HSE06 on r2SCAN geometries run on silicon carbide in F-43m, No. 216, V_C defect at the pure-edge Lomer dislocation with C core, Burgers vector 1/2⟨110⟩, line along ⟨110⟩, glide plane (001), core structure: 5/7 ring, one defect per 12.3 Å of line (remark: the same calculation in r2SCAN missed its lab check in Si; the crystal between the cell's cores is strongly sheared) finished: defect–dislocation binding energy for q = +2, positive for attraction = 1.46 eV, defect–dislocation binding energy for q = +1, positive for attraction = 1.76 eV, defect–dislocation binding energy for q = 0, positive for attraction = 2.03 eV